At the r²SCAN level, CuVO3 (space group Cm) shows a calculated smallest direct gap of 1.194 eV.